We ran r²SCAN-D4/SMD//B3LYP-D4 on the aqueous cleavage of the Si-O bond of Si(OH)2F-OSi(OH)3 (a cluster model of SiO2) by H3PO4 with H3O⁺ (3 further explicit waters, etchant at 1 mol/L, its parts already together, associative path) (remark: this method missed its lab check) and found that its Gibbs energy of the reactant complex relative to the separated reactants (25 °C) is 4.2 kJ/mol, its Gibbs energy of the first transition state relative to the separated reactants (Si-O forms, 25 °C) is 47.6 kJ/mol, its Gibbs energy of the first intermediate relative to the separated reactants (adduct, 25 °C) is 31.8 kJ/mol, its Gibbs energy of the second transition state relative to the separated reactants (H transfer, 25 °C) is 54.1 kJ/mol, its Gibbs energy of the second intermediate relative to the separated reactants (adduct, 25 °C) is 53.7 kJ/mol and its Gibbs energy of the third transition state relative to the separated reactants (Si-O breaks, 25 °C) is 55.0 kJ/mol.

When Cr at the Σ17 (530)/[001] STGB of body-centered cubic Mo (Mo substitutional site, 3.0 Å off the boundary plane, 1 solute/0.87 nm²) is calculated with r2SCAN (remark: this method missed its lab check), the segregation energy from a substitutional site in bulk Mo (negative if bound) is 0.00 eV.

We ran r2SCAN on an O atom (bonded to 2 In and 1 Ga; 3.69 Å from the defect) at an O vacancy with one H 2.4 Å away (charge -1; as H on metal; the missing O was bonded to 1 In, 1 Ga and 2 Zn; the metals nearest to the vacant site are In at 1.7 Å, In at 1.9 Å, Ga at 2.5 Å, In at 2.5 Å and In at 3.4 Å) in amorphous In-Ga-Zn-O (In:Ga:Zn = 3:2:1) (remark: not checked against measurements; a learned potential made the glass; it may ionize in a larger cell; metals trap two of the electrons, and in HSE06 such forms are almost never as stable as charge +1; without the cell's charged background, about 0.2 eV higher per unit of positive charge; with the core hole its sign may differ) and found that its initial-state O 1s binding-energy shift (relative to its element's mean in the defect-free film) is 0.12 eV and its initial-state O 1s binding-energy shift (relative to the same atom without the defect) is -0.04 eV.

We ran HISS on an In vacancy near the interface of pseudomorphic In0.5Ga0.5As on InP(001) (8.1 Å into the In0.5Ga0.5As from interface 1, at a site bonded to 4 As, Fermi level at the VBM of In0.5Ga0.5As, against tetragonal In) (remark: one site in one model; the defect moves or rebonds away from this site; a hybrid's energy for a metal is a doubtful reference; not checked against measurements) and found that its formation energy (charge +3) is 2.84 eV, its formation energy (charge +2) is 3.28 eV and its formation energy (charge 0) is 4.37 eV.

We ran r²SCAN+rVV10 on zinc blende AlN with Fe on 16.7% of the cation sites (stress-free, one quasi-random Al40Fe8N48 cell) (remark: not checked against measurements; an electronic state is unsure) and found that its lattice constant a is 4.395 Å.

When vacant O site near the junction of GeO2 with the (001) surface of Ge (5.1 Å into the amorphous GeO2 from interface 2, total charge +1, reaction: among the atoms of Ge-H-Ge, a step that breaks Ge-H and forms O-H) is calculated with HSE06 (remark: one path at one site in one model; a more direct path may be much lower; not checked against measurements), the forward barrier is 2.56 eV and the reverse barrier is 2.33 eV.

When the aqueous cleavage of the Si-O bond of Si(OH)3-OH by HF (6 further explicit waters, etchant at 1 mol/L, associative path) is calculated with ωB97M-V/SMD//B3LYP-D4 (remark: this method missed its lab check), the gas-phase electronic part of the Gibbs energy barrier at 25 °C is -53.1 kJ/mol, the continuum solvation part of the Gibbs energy barrier at 25 °C is 33.2 kJ/mol, the zero-point part of the Gibbs energy barrier at 25 °C is 19.4 kJ/mol, the thermal enthalpy part of the Gibbs energy barrier at 25 °C is -5.2 kJ/mol and the entropic (-TΔS) part of the Gibbs energy barrier at 25 °C is 63.5 kJ/mol.

We ran r²SCAN on r²SCAN+rVV10 geometries on an F atom (bonded to Mo; one of 6 alike) of intact adsorbed MoF6 on bare InP(110) (coverage 0.68 per nm²) and found that its Bader charge of F (ground state) is -0.53 e and its range of the initial-state F 1s shifts over the like atoms (highest less lowest) is 0.44 eV.

When In on Os's site in OsAl (Pm-3m) is calculated with r2SCAN, the Bader charge of In is -0.21 e, the magnetic moment of In is 0 μB, the relaxation volume is 7.6 Å³, the shortest In-Al distance is 2.75 Å and the shortest In-Os distance is 2.97 Å.

When a Cr interstitial (Cr(i)) in titanium silicocarbide (Ti3SiC2) (P6_3/mmc) is calculated with optB86b-vdW on r²SCAN geometries (remark: not checked against measurements), the solution energy (against bulk Cr) is 2.02 eV.

When cubic rocksalt (B1) Al0.75Sc0.25N with zinc and zirconium substituting 8.33% and 8.33% of the cations, respectively (zero stress, one Al28Sc12Zr4Zn4N48 special quasirandom structure (SQS)) is calculated with r²SCAN+rVV10, the mean Bader charge of Al is 2.52 e, the mean Bader charge of Sc is 1.89 e, the mean Bader charge of Zn is 1.13 e, the mean Bader charge of Zr is 2.36 e and the mean Bader charge of N is -2.23 e.

When Hf on Al's site in theta-Al2O3 (C2/m) (charge 0, spin 1/2, on the Al site with 6 O at a mean 1.93 Å, about Cs symmetry, nucleus: Al with 6 O at 1.84 to 2.00 Å, 4.39 Å from the atom with the most spin) is calculated with DD-PBE0 on HSE06 geometries (remark: the isotropic part lacks core polarization), the isotropic ²⁷Al hyperfine coupling a is 29.0 MHz and the axial ²⁷Al hyperfine coupling b (A∥ = a + 2b) is 1.40 MHz.

We ran PBEsol ΔSCF on r²SCAN+rVV10 geometries on a C atom (bonded to 3 H and C; 2.9 Å above the adsorbate-free surface's top heavy atom; one of 2 alike) of intact adsorbed SiH2(NEt2)2 on clean NiSi(010) (Pnma setting, b the shortest axis) (at a coverage of 0.44/nm²) (remark: not checked against measurements; the thin slab distorts; the surface is metastable, as it has a lower form) and found that its core-level C 1s binding-energy shift (relative to C bonded to 3 H and C in gaseous SiH2(NEt2)2, after adding the adsorbate-free surface's work function) is -0.58 eV.

When interstitial-type O defect near the interface of an orthorhombic Hf0.5Zr0.5O2(100) layer on non-crystalline SiO2 (5.6 Å into the orthorhombic Hf0.5Zr0.5O2 from interface 2, bonded to 2 Hf + 1 O at charge 0, bonded to 2 Hf + 1 Zr at charge -2) is calculated with HSE06 (remark: one site in one model; this method missed its lab check), the isotropic O-17 hyperfine coupling of the atom with the most spin (charge state -1) is -75.1 MHz.

We ran rev-vdW-DF2 on the HfSi(210) surface reaction HfF3* → HfF2* + F* (Si-terminated slab, cell edges b < c < a) (remark: this method puts whole depositions too far uphill) and found that its reaction energy (each species adsorbed separately) is 0.71 eV.

We ran HSE06 on r²SCAN geometries on an O atom (bonded to 2 Ga and 2 Zn; to 1 Ga and 2 Zn without the defect; 2.94 Å from the defect) at interstitial H (charge -1; as a hydroxyl; nearest metals Ga at 2.4 Å, Ga at 2.5 Å, Zn at 2.8 Å, Ga at 2.8 Å and Zn at 3.3 Å) in amorphous Ga-Zn oxide (Ga:Zn = 1:2) (remark: such values missed their lab check; a learned potential made the glass; it may ionize in a larger cell; metals trap two of the electrons, and in HSE06 such forms are almost never as stable as charge +1; includes a lasting rearrangement of the glass; the sign means little, as η is near 1) and found that its quadrupole coupling C_Q of ¹⁷O is -3.67 MHz.

When Au substituting for Al (AuAl) in Ru2Al3 (I4/mmm) (lowest of the nonequivalent sites, elemental-reference or zero-vacancy-energy bounds for the rich limits, equilibrium with other compounds disregarded) is calculated with RPBE on r²SCAN geometries (remark: not checked against measurements), the solution energy (Ru-rich, Au from bulk Au) is 0.95 eV and the solution energy (Al-rich, Au from bulk Au) is 2.07 eV.

We ran PBE0-D3(BJ)/SMD//B3LYP-D4 with no outer waters on the formation of [Rh(NH3)5(H2O)]³⁺ from [Rh(NH3)4(H2O)2]³⁺ and NH3 in water with loss of H2O (remark: the same calculation in ωB97M-V/SMD missed its lab check; the method's mean absolute error on like measurements is 10.0 log units) and found that its log10 of the binding constant at 25 °C is 11.3.

We ran rev-vdW-DF2 on r²SCAN+rVV10 geometries on the reaction Sn-O + HCl → Sn-Cl + H-O of one molecule with one Sn-O bond in amorphous SnO2 (lowest found in a search over such bonds) (remark: the same calculation in r2SCAN+rVV10 missed its lab check on reaction energies; a learned potential made the glass; the search is unsure in glasses with a metal; the attacked bond doesn't fully break) and found that its reaction energy (from the free gas and the empty glass, negative if favourable) is -0.05 eV.

We ran harmonic transition-state theory on r²SCAN+rVV10//rev-vdW-DF2 on adsorbed AlH(CH3)2I → adsorbed Al(CH3)2I + adsorbed H on θ-CuAl2(101) with Al/Cu termination (remark: the same calculation in rev-vdW-DF2 missed its lab check on barriers; a bond is so stretched that an adsorbate may be little more than its pieces; the barrier may be far too high, as the path may not begin at the reactant's lowest pose; the path may not begin at the reactant's pose; no saddle was found on the path) and found that its log10 of the forward rate constant in s⁻¹ (200 °C) is 8.8, its log10 of the forward rate constant in s⁻¹ (300 °C) is 9.7 and its log10 of the forward rate constant in s⁻¹ (400 °C) is 10.3.

We ran HSE06 ΔSCF on r²SCAN+rVV10 geometries on a C atom (in C12H21O5Ti; bonded to 3 C and Ti; C-C 1.46 to 1.53 Å, C-Ti 2.18 Å) of the adsorbed product of the step O-Ti(C5Me5)(OMe)2* + O3 → O-Ti(OMe)2(C5Me5O3)* (earlier: Ti(C5Me5)(OMe)3 binds at O-H and loses OMe as MeOH) on SiO2(101) (α-cristobalite, single SiOH: 4.9 nm⁻²) (at a coverage of 0.61/nm²) (remark: its lab check passed, but had no case like this; the product may have lower forms) and found that its core-level C 1s binding energy (from the vacuum level of the adsorbate-free surface, calibrated to one measured line) is 289.67 eV.

We ran r²SCAN with half a core hole on an O atom (of a hydroxyl; neighbours Zn at 1.96 Å (which has 4 O), Zn at 2.06 Å (4 O), In at 2.22 Å (6 O); H at 0.984 Å; 0.98 Å from the defect) at interstitial H (charge +1; as a hydroxyl; nearest metals Zn at 2.4 Å, Zn at 2.4 Å, In at 2.7 Å, In at 2.9 Å and Ga at 3.0 Å) in amorphous In-Ga-Zn-O (In:Ga:Zn = 3:1:1) (spectrum broadened by 1 eV, photon energies calibrated using the experimental ZnO peak) (remark: not checked against measurements; a learned potential made the glass) and found that its peak cross-section of the O K-edge absorption (1st of 2 peaks) is 1.54 Mb and its peak cross-section of the O K-edge absorption (2nd of 2 peaks) is 0.59 Mb.

When a Si dangling bond (backed by two N and one O) near the interface of SiO2 on Si3N4 (0.7 Å into the amorphous Si3N4 from interface 2, total charge +1, reaction: Si-H → bare Si + H on a nearby anion) is calculated with HISS + transition-state theory with a kT/h prefactor (remark: one path at one site in one model; not checked against measurements), the log10 of the zero-point-corrected reverse rate per second (at 125 °C) is -17.9 and the log10 of the zero-point-corrected reverse rate per second (at 400 °C) is -5.1.

When an O atom (bonded to 2 Ga and 1 Zn; 3.00 Å from the defect) at an O vacancy with one H 2.3 Å away (charge -1; as H on metal; the missing O was bonded to 2 Ga and 1 Zn; the metals nearest to the vacant site are Ga at 1.6 Å, Ga at 1.8 Å, Zn at 2.5 Å, Zn at 2.9 Å and Zn at 3.3 Å) in amorphous Ga-Zn oxide (Ga:Zn = 1:5) is calculated with LAK on r²SCAN geometries (remark: such values missed their lab check; a learned potential made the glass; metals trap two of the electrons, and in HSE06 such forms are almost never as stable as charge +1), the quadrupole coupling C_Q of ¹⁷O is -3.37 MHz.

We ran r2SCAN on an excess carbon atom in a-Ru80P20 (in one cell, at the highest saddle of the easiest endless path, with nearby atoms Ru 1.90, Ru 1.91, Ru 1.95, Ru 2.37 Å away, without zero-point energy) (remark: not checked against measurements; for H in metallic glasses such barriers are mostly above the measured ones; a learned potential made the glass) and found that its activation energy of permeation (per atom, from diamond) is 1.90 eV and its activation energy of diffusion is 1.40 eV.

When an ordered monolayer of the carboxylic acid C5H10O2 (R-COOH → RCOO* + H*, R = butyl, H* on a surface anion) on clean (001) surface of monoclinic ZrO2 is calculated with rev-vdW-DF2 (remark: this kind of calculation missed its lab check; at one density or more, includes a rearrangement of the surface), the packing density with the lowest energy per molecule (out of 2.48 and 3.73) is 2.48 molecules/nm².

We ran r2SCAN on an O atom (bonded to 1 In, 1 Ga and 2 Zn; 3.74 Å from the defect) at interstitial H (charge +1; as a hydroxyl; nearest metals Ga at 2.5 Å, Ga at 2.5 Å, Ga at 3.3 Å, Zn at 3.4 Å and Ga at 3.5 Å) in amorphous In-Ga-Zn-O (In:Ga:Zn = 1:3:2) (remark: not checked against measurements; a learned potential made the glass; without the cell's charged background, about 0.2 eV higher per unit of positive charge; with the core hole its sign may differ) and found that its initial-state O 1s binding-energy shift (relative to its element's mean in the defect-free film) is -0.22 eV and its initial-state O 1s binding-energy shift (relative to the same atom without the defect) is 0.02 eV.

We ran HISS on interstitial-type O defect near the boundary of non-crystalline HfO2 on non-crystalline InGa3Zn2O8 (3.4 Å from interface 2 in a-HfO2, coordinated by 2 Hf and 1 O in the +2 charge state and by 3 Hf in the -2 charge state) (remark: one site in one model; shallow levels aren't counted; includes a wider rearrangement of the stack; the defect moves or rebonds away from this site; its depth differs with its charge) and found that its stable charge with the Fermi level at the VBM of amorphous InGa3Zn2O8 is 2 e and its stable charge with the Fermi level at the CBM of amorphous InGa3Zn2O8 is -2 e.

When an O atom (bonded to 3 In; to 4 In without the defect; 1.44 Å from the defect) at an O vacancy (charge +2; the missing O was bonded to 4 In; nearest metals In at 2.2 Å, In at 2.2 Å, In at 2.4 Å, In at 2.4 Å and In at 3.0 Å) in amorphous ternary oxide containing indium and zinc in a mole ratio of 5 to 1 is calculated with LAK on r²SCAN geometries (remark: such values missed their lab check; a learned potential made the glass), the quadrupole coupling C_Q of ¹⁷O is -2.99 MHz.

We ran r2SCAN on In dopant on the Ge lattice site at the Shockley partial with 30° between its line and Burgers vector in germanium (Ge) (Fd-3m) (Burgers vector 1/6⟨112⟩, line along ⟨110⟩, glide plane (111), core structure: glide set, with its core atoms paired along the line, one defect per 16.1 Å of line) and found that its distance from In to its nearest atom (at the core, charge -1) is 2.56 Å, its Löwdin charge of In (at the core, charge -1) is 0.07 e, its distance of its best site from the core's centre (charge -1) is 3.3 Å and its excess Voronoi volume of its best site in the clean core (charge -1) is 5.8 %.

We ran RPBE on diffusion of the interstitial H along the coincidence interface of RuAl(110) with Ta-terminated WC-type TaN(0001) (6:10 coincidence cell, rotation angle 24.7°, TaN strained by 1.6% and -0.5%) (remark: the same calculation in r2SCAN missed its lab check; an idealized interface) and found that its segregation energy from the same defect in bulk RuAl (negative if bound) is -0.41 eV.

When the (41-53) twin boundary in WC-type TaN is calculated with r2SCAN (remark: not checked against measurements), the work of cleaving the perfect crystal on the boundary's planes is 6.71 J/m².